Calculated properties

When the (11-20) surface of WC-type NbN [P-6m2] (7.3 Å film) is calculated with DFT-PBEsol, the work function Φ is 4.12 eV. In the lab, NbN (phase not stated) shows a work function of 3.92 eV.
We ran DFT (LDA) on the (0 0 1) surface plane of S-phase MgCuAl2 (7.1 Å film) and found that its work function Φ is 3.94 eV.